DFT results

palladium gold boride Pd<sub>4</sub>AuB in C2/c; r2SCAN; λ<sub>ep</sub>⟨(ħω)²⟩ 89.4 meV²; α²F-weighted log-average phonon energy from r2SCAN 13.3 meV
lanthanum zinc antimonide La<sub>2</sub>ZnSb<sub>4</sub> in P-4m2; Eliashberg theory (on r2SCAN's linear response, with PBEsol's spin-orbit correction); λ<sub>ep</sub>⟨(ħω)²⟩ 56 meV²; ω<sub>log</sub> (r2SCAN, with any SOC correction) 10.3 meV
lanthanum iodide LaI<sub>2</sub> in I4/mmm; Eliashberg theory (on r2SCAN's linear response, with PBEsol's spin-orbit correction); λ<sub>ep</sub>⟨(ħω)²⟩ 21.7 meV²; ω<sub>log</sub> (r2SCAN, with any SOC correction) 9.6 meV
LiMg<sub>6</sub>Rh<sub>2</sub> intermetallic in P4<sub>2</sub>/mnm; r2SCAN; λ<sub>ep</sub>⟨(ħω)²⟩ 128 meV²; ω<sub>log</sub> (r2SCAN, with any SOC correction) 15.6 meV
yttrium copper silicide YCuSi<sub>2</sub> in Cmcm; r2SCAN; λ<sub>ep</sub>⟨(ħω)²⟩ 215.5 meV²; ω<sub>log</sub> (r2SCAN, with any SOC correction) 22.0 meV
Th2Ir6B in Fm-3m; Eliashberg theory (on r2SCAN's linear response, with PBEsol's spin-orbit correction); λ<sub>ep</sub>⟨(ħω)²⟩ 126 meV²; ω<sub>log</sub> (r2SCAN, with any SOC correction) 13.3 meV
MoAlB MAB phase in Cmcm; r2SCAN; λ<sub>ep</sub>⟨(ħω)²⟩ 382 meV²; ω<sub>log</sub> (r2SCAN, with any SOC correction) 31.7 meV